{"compound": "Ti8Ta", "space_group": "I4/mmm", "system": "(100) surface, 8.7 Å film", "method": "r2SCAN+D3(BJ)", "DOS near EF (about ±0.2 eV) [states/eV per atom]": 1.351}
{"compound": "La3Bi7", "system": "(010) film, about 13 Å thick, with As for the outermost Bi", "method": "BEEF-vdW", "DOS near EF (about ±0.2 eV) [states/eV per atom]": 0.556}
{"compound": "Ta3Mo2Fe", "space_group": "P4/mmm", "method": "GGA-PBEsol", "DOS near EF (about ±0.2 eV) [states/eV per atom]": 0.676, "spin polarization around the Fermi energy [%]": 16.32, "max. atomic spin moment ms [Bohr magnetons]": 0.956}
{"compound": "Al3Fe2Ru", "space_group": "No. 123", "system": "(110) slab, 8.2 Å thick layer", "method": "HSE06 hybrid DFT", "DOS near EF (about ±0.2 eV) [states/eV per atom]": 0.352, "spin polarization around the Fermi energy [%]": 3.11, "max. atomic spin moment ms [Bohr magnetons]": 2.956}
{"compound": "NiSnSb", "space_group": "Pmn21", "system": "(100) surface, 10.3 Å film", "method": "mBEEF", "DOS near EF (about ±0.2 eV) [states/eV per atom]": 0.540}
{"compound": "Pt6Ag5", "space_group": "C2/m", "system": "(100) surface, 22.1 Å film", "method": "HSE12", "DOS near EF (about ±0.2 eV) [states/eV per atom]": 0.404}
{"compound": "Sn4Cu2Ni", "space_group": "No. 12", "method": "GGA-PBEsol", "DOS near EF (about ±0.2 eV) [states/eV per atom]": 0.350, "Voigt–Reuss–Hill shear modulus [GPa]": 39.04, "isotropic Young's modulus in the Voigt–Reuss–Hill (VRH) scheme [GPa]": 102.8, "νH": 0.317, "longitudinal wave velocity of the polycrystalline aggregate [km/s]": 4.157, "vt (polycrystal) [km/s]": 2.152}
{"compound": "Mo3Ta2", "space_group": "No. 123", "system": "(110) slab, 4.5 Å thick layer", "method": "r2SCAN meta-GGA", "remark": "doubtful", "DOS near EF (about ±0.2 eV) [states/eV per atom]": 1.303}
{"compound": "In3TiZr4", "space_group": "No. 139", "system": "(100) slab, 4.3 Å thick layer", "method": "HSE06 hybrid DFT", "DOS near EF (about ±0.2 eV) [states/eV per atom]": 0.871}
{"compound": "Fe2BaH6", "space_group": "No. 191", "method": "r2SCAN+rVV10", "DOS near EF (about ±0.2 eV) [states/eV per atom]": 0.180, "spin polarization around the Fermi energy [%]": -50.41, "max. atomic spin moment ms [Bohr magnetons]": 2.369}
{"compound": "CuWTa2", "space_group": "No. 123", "system": "(110) slab, 6.9 Å thick layer", "method": "HSE06 hybrid DFT", "DOS near EF (about ±0.2 eV) [states/eV per atom]": 0.606}
{"compound": "NiLaGe", "space_group": "No. 194", "method": "GGA-PBEsol", "DOS near EF (about ±0.2 eV) [states/eV per atom]": 1.065, "Voigt–Reuss–Hill shear modulus [GPa]": 28.56, "isotropic Young's modulus in the Voigt–Reuss–Hill (VRH) scheme [GPa]": 77.90, "elastic stiffness coefficient c11 [GPa]": 144.2, "elastic stiffness coefficient c12 [GPa]": 96.36, "elastic stiffness coefficient c13 [GPa]": 68.61}
{"compound": "PdCo4Fe5", "space_group": "No. 83", "method": "r2SCAN+rVV10", "DOS near EF (about ±0.2 eV) [states/eV per atom]": 0.642, "spin polarization around the Fermi energy [%]": -59.12, "max. atomic spin moment ms [Bohr magnetons]": 3.161}
{"compound": "TiScSi", "system": "slab model of the (001) surface, slab thickness of about 7 Å, indexed in the ordered cell, Sc atoms nearest the surface replaced with Zr", "method": "HSEsol", "remark": "doubtful", "DOS near EF (about ±0.2 eV) [states/eV per atom]": 0.418}
{"compound": "Rh2CoAl3", "space_group": "P4/mmm", "method": "GGA-PBEsol", "DOS near EF (about ±0.2 eV) [states/eV per atom]": 0.300, "spin polarization around the Fermi energy [%]": 15.68, "Voigt–Reuss–Hill shear modulus [GPa]": 115.2, "isotropic Young's modulus in the Voigt–Reuss–Hill (VRH) scheme [GPa]": 291.1, "elastic stiffness coefficient c11 [GPa]": 329.4, "elastic stiffness coefficient c12 [GPa]": 145.4}
{"compound": "InAg5Au6", "space_group": "No. 71", "system": "(001) slab, 18.2 Å thick layer", "method": "AM05", "DOS near EF (about ±0.2 eV) [states/eV per atom]": 0.289}
{"compound": "PtRuP", "space_group": "No. 216", "system": "(110) slab, 11.8 Å thick layer", "method": "DFT-LDA", "remark": "doubtful", "DOS near EF (about ±0.2 eV) [states/eV per atom]": 0.552}
{"compound": "Co4IrRu", "space_group": "No. 38", "system": "(010) slab, 5.2 Å thick layer", "method": "DFT-LDA", "DOS near EF (about ±0.2 eV) [states/eV per atom]": 1.524, "spin polarization around the Fermi energy [%]": -23.44, "max. atomic spin moment ms [Bohr magnetons]": 1.747}
{"compound": "TaNb4Si3", "space_group": "I4/mcm", "system": "(101) surface, 9.0 Å film", "method": "r2SCAN meta-GGA", "DOS near EF (about ±0.2 eV) [states/eV per atom]": 0.560}
{"compound": "Y3NiIn5", "system": "(10-10) film, about 13 Å thick (on the ordered crystal's own axes)", "method": "r2SCAN meta-GGA", "DOS near EF (about ±0.2 eV) [states/eV per atom]": 0.481}
{"compound": "RhIrBaSi2", "space_group": "No. 119", "system": "(100) slab, 4.1 Å thick layer", "method": "r2SCAN meta-GGA", "DOS near EF (about ±0.2 eV) [states/eV per atom]": 0.471}
{"compound": "Mo4Ta3", "space_group": "No. 166", "system": "(0001) slab, 6.5 Å thick layer", "method": "SCAN+rVV10", "DOS near EF (about ±0.2 eV) [states/eV per atom]": 1.310}
{"compound": "Cu2Rh", "space_group": "No. 164", "system": "(0001) slab, 6.3 Å thick layer", "method": "HSE06 hybrid DFT", "DOS near EF (about ±0.2 eV) [states/eV per atom]": 0.589}
{"compound": "ZnRh2Ta", "space_group": "No. 139", "method": "BLYP", "DOS near EF (about ±0.2 eV) [states/eV per atom]": 0.327, "avg. Fermi velocity vF [10⁵ m/s]": 6.076}